Calculated properties

crystal, symmetry, system, method, remark, result
(010) monoclinic BiCuSe3Sn surface, P21/m, 8.1 Å film, BEEF-vdW, -, ionization potential 5.2 eV
monoclinic GePbSi5Sn, Cm, -, PET-OMAD-S (machine-learned potential), doubtful: the cell and its end members may not have kept one structure, mixing energy relative to SnGeSi6 and SnGePb6 in the P-42m structure 95.79 meV per atom
Au3Ag2In2, C2/m, "(001) surface, 12.9 Å film", MS-PBEl, -, calculated band-gap energy 0.0 eV
L21 InNi2Zr, -, -, DFT-r2SCAN, -, density of electronic states g(E) within roughly 0.2 eV on either side of the Fermi level 0.773 states/eV per atom; mean magnitude of the group velocity on the Fermi surface 3.519 10⁵ m/s
(001) monoclinic Sb2Zn surface, P21/c, 12.9 Å film, DFT-r2SCAN, doubtful: this method may have relaxed the cell to another structure than the given one, calculated band-gap energy 0.6 eV
AuCu2In4, -, "(100) film, about 11 Å thick (on the ordered crystal's own axes)", DFT (LDA), -, E_vac − EF 4.5 eV
(001) tetragonal Co4Ge4Sn2Y surface, I-42m, 4.2 Å film, DFT-HSE06, -, calculated band-gap energy 0.0 eV
(10-10) hexagonal AuGe2In3Yb3 surface, P-62m, 12.6 Å film, GAM, -, density of electronic states g(E) within roughly 0.2 eV on either side of the Fermi level 0.401 states/eV per atom
Nb3V2CN4, P3m1, "Ta substituting for Nb (site 1 of 3), 1 in 12", DFT-PBEsol, -, density of electronic states g(E) within roughly 0.4 eV on either side of the Fermi level 0.392 states/eV per atom
Mn2NiO8, -, "Fe substituting for Mn in a sheet, 1 in 6", r2SCAN+rVV10, -, substitutional energy 2.8 eV
tetragonal FeIrTi2, P4/mmm, -, DFT-PBEsol, -, c12 133.1 GPa; c13 171.2 GPa; c33 313.1 GPa; c44 79.57 GPa; largest atomic spin magnetic moment 0.930 μ_B; isotropic Poisson ratio (VRH) 0.328
hexagonal CSScY, P63mc, -, DFT-HSE06, -, volume per atom 17 Å³/atom
WC-type zirconium monotelluride, -, "Zr-site Sc, 1 in 18", rMS-RPBEl, doubtful: it includes the strain energy of another functional's geometry, substitutional energy -0.3 eV
monoclinic Cd4Mg2PTe7Zn2, Cm, close pair, vdW-DF2, doubtful: it includes the strain energy of another functional's geometry, pair binding energy (negative = bound) -0.129 eV
monoclinic MnO6Sr2W, P21/c, "neutral Sr-site vacancy, 40-atom cell", DFT-r2SCAN, not the ground state, M_tot per cell 18 μ_B; largest atomic spin magnetic moment 4.115 μ_B
(11-20) rhombohedral PbSe2Sr surface, R-3m, 8.7 Å film, DFT-PBEsol, -, γ_surf 0.5 J m-2
(010) orthorhombic AlFe2Pt3 surface, Cmmm, 17.5 Å film, DFT-PBEsol, -, E_vac − EF 5.0 eV
orthorhombic NNb3, Pnma, "Nb-site Ti (14-fold site), 1 in 24", N12, -, density of electronic states g(E) within roughly 0.4 eV on either side of the Fermi level 0.588 states/eV per atom
In2Si2O7, C2/m, "Zn substituting for In, 1 in 6", DFT-r2SCAN, -, lattice constant a 6.599 angstrom; lattice parameter b 8.595 angstrom; length of lattice vector c 4.720 angstrom; average distance from the impurity site to the 6 nearest atoms 2.122 angstrom; change in average atomic volume -1.127 %
cubic potassium hexafluoronickelate (K2NiF6), Fm-3m, "(110) facet, 8.6 Å film", PBEsol+U, -, E_vac − E_CBM 6.4 eV
cubic BaFeO3, Pm-3m, "Fe-site Cr, 1 in 7", DFT-r2SCAN, -, substitutional energy -2.5 eV
Ti2ZnGa3, P2/m, -, DFT-PBEsol, -, density of electronic states g(E) within roughly 0.4 eV on either side of the Fermi level 0.442 states/eV per atom
RhNiP, P4/nmm, "(100) surface, 5.2 Å film", DFT-r2SCAN, -, E_vac − EF 5.0 eV
monoclinic Fe2V6Zr, C2/m, -, SevenNet-l3i5 (machine-learned potential), -, B0 148 GPa